{"compound": "Zr2CrCN2", "space_group": "P-3m1", "method": "PET-OMat-S (machine-learned potential)", "mean atomic volume [Å³ per atom]": 11.3}
{"compound": "magnesium germanium nitride", "space_group": "P3m1", "system": "applied [1-100]–[0001] shear of +4.5%", "method": "DFT (PBEsol)", "lowest Γ-point phonon frequency excluding acoustic modes (imaginary reported as negative) [cm⁻¹]": 150.9}
{"compound": "TiPtGe", "space_group": "F-43m", "system": "on the lattice of HfPtGe", "method": "DFT (PBEsol)", "lowest Γ-point phonon frequency excluding acoustic modes (imaginary reported as negative) [cm⁻¹]": 164.4, "mean high-frequency relative permittivity": 21.22, "long-wavelength index of refraction (isotropic average)": 4.606, "birefringence n∥ − n⊥ relative to the optic axis": 0.000}
{"compound": "ordered In0.25Ga0.75S", "space_group": "P3m1", "method": "HSE06@PBE", "calculated minimum direct band gap [eV]": 2.072}
{"compound": "CrNbO4", "space_group": "Cmmm", "system": "+0.75% uniaxial strain along [010]", "method": "MACE-MPA-0 (machine-learned potential)", "strain energy per atom [meV atom⁻¹]": 0.600, "uniaxial normal stress (compression negative) [GPa]": 2.236}
{"compound": "B3 zinc oxide", "system": "+1.6% [111] uniaxial strain, lateral dimensions fixed", "experimental value": "unstrained ZnO (zinc blende, F-43m): band gap = 3.27 eV", "method": "GW (G₀W₀@PBE)", "calculated minimum direct band gap [eV]": 1.601}
{"compound": "Ni2PdIrSi4", "space_group": "Pm", "method": "SevenNet-l3i5 (machine-learned potential)", "mean atomic volume [Å³ per atom]": 13.5}
{"compound": "ZrIn2N2S2", "space_group": "P-6m2", "method": "PET-OMAD-S (machine-learned potential)", "lowest Γ-point phonon frequency excluding acoustic modes (imaginary reported as negative) [cm⁻¹]": -203.6}
{"compound": "Hg6CdCaS8", "space_group": "P-42m", "method": "MACE-MPA-0 (machine-learned potential)", "mean atomic volume [Å³ per atom]": 27.6}
{"compound": "γ-nickel", "system": "biaxially strained by -0.5% in the (111) plane", "experimental value": "unstrained Ni (fcc, Fm-3m): ordered moment = 0.6 μB (for Ni, 0 K, neutron diffraction)", "method": "r2SCAN meta-GGA", "DOS within ~0.2 eV of EF [states/eV per atom]": 1.246, "mean magnitude of the group velocity on the Fermi surface [10⁵ m/s]": 3.509, "spin polarization around the Fermi energy [%]": -77.30, "maximum atom-resolved spin moment [μ_B]": 0.738}
{"compound": "2H-gallium arsenide", "system": "+3.6% [0001] uniaxial strain, lateral dimensions fixed", "experimental value": "unstrained GaAs (sphalerite, F-43m): band gap = 1.43 eV (at Γ)", "method": "B3LYP", "calculated bandgap [eV]": 1.20}
{"compound": "ZnMg7Se6Te2", "space_group": "Amm2", "method": "PBE+D3(BJ)+U", "remark": "doubtful", "harmonic average of the effective mass of holes over crystal directions [mₑ]": 0.686}
{"compound": "CdMg3O4", "space_group": "P3m1", "method": "DFT (PBE)", "mean atomic volume [Å³ per atom]": 13.3}
{"compound": "Co3Ti3Si2Ge", "space_group": "P-6", "system": "+2% (0001) biaxial strain, out-of-plane dimension fixed", "method": "DFT (PBE)", "magnetic moment [μ_B/atom]": 0.10}
{"compound": "Ni3Co3FeMn", "space_group": "P-4m2", "method": "SevenNet-0 (machine-learned potential)", "mean atomic volume [Å³ per atom]": 11.0}
{"compound": "Ta2SSe3", "space_group": "R3m", "system": "+3% biaxial strain in the (0001) plane, other dimensions held", "method": "PBE+D3(BJ)", "mean nearest-neighbor separation [Å]": 2.551, "shortest center-to-vertex distance in the S coordination polyhedron [Å]": 2.470, "distance from S to its farthest first-shell neighbor [Å]": 2.474}